r2SCAN on r2SCAN+rVV10 geometries run on freestanding (101)-oriented HfO₂ thin film 8 cation layers thick, cut from the ferroelectric orthorhombic Pca2_1 phase, polarization along c, 2 F⁻ adsorbed on the positive surface and 2 O replaced by F on the negative surface per 36 Å² cell (remark: not checked against measurements; it may have no barrier to the lower form; only metastable) finished: vacuum level on the side the polarization points toward minus that on the opposite side = 0.53 eV
LDA on r2SCAN+rVV10 geometries run on freestanding (101)-oriented Hf₀.₅Zr₀.₅O₂ thin film 8 cation layers thick, cut from the ferroelectric orthorhombic Pca2_1 phase, polarization along the c axis, alternating Hf/Zr layers, coverage of 3 HF per 37 Å² on each surface (remark: not checked against measurements; it may have no barrier to the lower form; sensitive to the arrangement of H; only metastable) finished: vacuum level on the side the polarization points toward minus that on the opposite side = -2.29 eV